{"formula": "B3N2P", "sg": "P3m1, no. 156", "xc": "r²SCAN", "lattice parameter along the a axis [Å]": 2.785, "cell length c [Å]": 6.913, "D_calc [g/cm^3]": 3.269, "mean nearest-neighbour (NN) spacing [Å]": 1.623}